DFT results

compound; symmetry; case; theory; remark; result
rhombohedral MgAlInHfO₆; No. 146; -; r²SCAN+rVV10; doubtful; hole mass (harmonic mean over directions) 3.045 m_e
tetragonal HgPbTe₂; No. 115; -; DFT-r2SCAN; -; volume 41.6 Å³/atom
Nd2Ir3RhGe4; P-4m2; at 5 GPa; rSCAN; -; density of states within about 0.2 eV of the Fermi level 0.497 states/eV per atom
CoIn; C2/m; -; DFT-PBEsol; -; computed band gap 0.00 eV
hexagonal ordered Hf₀.₅Zr₀.₅B₂; No. 191; -; HISS; -; computed band gap 0.00 eV
rhombohedral KSmS₂; No. 166; -; DFT-PBEsol; -; formation energy -1.73 eV/atom
orthorhombic Mo₂RhNi; No. 59; +0.75% biaxial strain in the (001) plane; DFT-r2SCAN; -; "longest distance from Rh to its first shell of neighbours 2.794 Å; strain normal to the (001) plane -0.592 %"
triclinic Ca₄TiN₄; No. 2; -1% uniaxial strain along [001]; DFT-r2SCAN; -; computed smallest direct gap 2.050 eV
triclinic C₆H₁₁NO₅; No. 1; +0.5% uniaxial strain along [010]; DD-r²SCANH; -; computed band gap 9.21 eV
Ni3Au2AgSn2; Amm2; -; DFT-r2SCAN; -; density of states within about 0.2 eV of the Fermi level 0.575 states/eV per atom
orthorhombic Fe₃Pt₂PdNi₆; No. 25; -; MACE-MPA-0 (machine-learned potential); -; volume 12.5 Å³/atom
Al6NPAs4; Pm; -; MACE-MPA-0 (machine-learned potential); -; bulk modulus 84 GPa
tetragonal Ni₅GeAs; No. 123; -; HISS; -; computed band gap 0.00 eV
cubic VTaMoIr; No. 216; -; DFT-PBEsol; -; "elastic constant C44 107.1 GPa; Poisson's ratio (Hill average) 0.318; longitudinal speed of sound in a polycrystal 5.389 km/s; transverse speed of sound in a polycrystal 2.784 km/s; elastic Debye temperature 377.1 K"
cubic TaMo₃; No. 225; -; PET-OMat-S (machine-learned potential); -; "shear modulus (Hill average) 95.91 GPa; Young's modulus (Hill average) 253.4 GPa; elastic constant C11 397.9 GPa; elastic constant C12 154.9 GPa; elastic constant C44 81.84 GPa; Poisson's ratio (Hill average) 0.321"
triclinic ordered MoS₀.₅Se₁.₅; No. 1; -; PET-OMat-S (machine-learned potential); doubtful: it includes the strain energy of another functional's geometry; formation energy -0.59 eV/atom
hexagonal Pd₂BiTe; No. 187; +1.2% uniaxial strain along [1-100]; HISS; -; computed band gap 0.00 eV
tetragonal Ba₄CuAgAu₂O₈; No. 139; at 7.5 GPa; DFT-PBEsol; -; volume 15.8 Å³/atom
YCoAl2; Cmcm; -; DFT-r2SCAN; -; "density of states within about 0.2 eV of the Fermi level 0.719 states/eV per atom; shear modulus (Hill average) 51.23 GPa; Young's modulus (Hill average) 130.3 GPa; Poisson's ratio (Hill average) 0.272; longitudinal speed of sound in a polycrystal 5.866 km/s; transverse speed of sound in a polycrystal 3.284 km/s"
hexagonal FeCoZn; No. 194; -; TM; -; "density of states within about 0.2 eV of the Fermi level 0.880 states/eV per atom; spin polarisation near the Fermi level -57.94 %; largest spin moment on one atom 2.598 μB"
tetragonal SnCd₂S₂Se; No. 107; -; PBEsol+D3(BJ); -; density of states within about 0.2 eV of the Fermi level 0.169 states/eV per atom
orthorhombic Cu₆BiSbSe₈; No. 38; +1.2% biaxial strain in the (001) plane; DFT-PBEsol; doubtful: the average over energy may be far from the value at the Fermi level itself, and can even change the other way; density of states within about 0.4 eV of the Fermi level 0.548 states/eV per atom
TiNiGe half-Heusler; -; -; DFT-PBEsol; -; mean electron effective mass 0.88 m_e
monoclinic AgMnInTe₃; No. 8; spins 120° spiral; B3LYP; -; net magnetic moment 0.00 μB/atom
hexagonal Y₃Ni₂Au₃; No. 189; -; DFT-r2SCAN; -; density of states within about 0.2 eV of the Fermi level 0.670 states/eV per atom
rhombohedral Hf₂GaC; No. 160; -; DFT-PBEsol; -; mean Fermi velocity 5.867 10⁵ m/s
orthorhombic In₄AlP₄Sb; No. 44; +3% biaxial strain in the (001) plane; DFT (LDA); -; "energy relative to the unstrained cell 12.06 meV/atom; mean in-plane stress, positive in tension 2.438 GPa"
NbW2S6; Cm; -; r²SCAN+D3(BJ); -; computed band gap 0.00 eV
trigonal Ba₃FeTa₂O₉; No. 164; +1.5% biaxial strain in the (0001) plane; PBEsol+DMFT; -; computed band gap 1.67 eV
trigonal Mg₃Zn₃S₄Se₂; No. 156; -1% uniaxial strain along [1-100]; DFT-HSE06; -; computed band gap 3.04 eV
orthorhombic Al₈N₇As; No. 42; -; PET-OMAD-S+D3(BJ) (machine-learned potential); -; "shear modulus (Hill average) 89.76 GPa; Young's modulus (Hill average) 229.8 GPa; Poisson's ratio (Hill average) 0.280; Vickers hardness (empirical estimate) 13.55 GPa; longitudinal speed of sound in a polycrystal 9.117 km/s; transverse speed of sound in a polycrystal 5.040 km/s"
TiSiC2; R3m; -; DFT-PBEsol; -; computed band gap 1.22 eV